Calculated properties

Compound  Symmetry  System  Method  Be–O bond length at the defect (96-site supercell, single k-point) [Å]
4H-silicon carbide  P6_3mc  defect pair of Be at the Si position and an O interstitial defect (Be_Si–O_i), 4H polytype, charge state 0, point group Cs  HSE06 at r2SCAN's lattice  1.496